First-principles data

ωB97X-D3(BJ) gives the gas-phase formation of W(CH₃O)₃F₃ and HF from W(CH₃O)₂F₄ and CH₃OH by protonolysis a W-F distance (reacting bond in the first reactant) of 1.89 Å, a W-F Mayer bond order (reacting bond in the first reactant) of 0.95, a Hirshfeld charge on the W in the first reactant of 0.91 e, a H-O distance (reacting bond in the second reactant) of 0.96 Å and a H-O Mayer bond order (reacting bond in the second reactant) of 0.98.

ωB97X-V gives the product complex of the gas-phase ligand exchange WH2(O)F2 + BH3 → WH3(O)F + BH2F (singlet) a W-F distance (bond that the reaction breaks) of 3.36 Å, a W-F Mayer bond order (bond that the reaction breaks) of 0.00, a B-H distance (bond that the reaction breaks) of 3.24 Å, a B-H Mayer bond order (bond that the reaction breaks) of 0.00, a W-H distance (bond that the reaction forms) of 1.69 Å and a W-H Mayer bond order (bond that the reaction forms) of 0.93.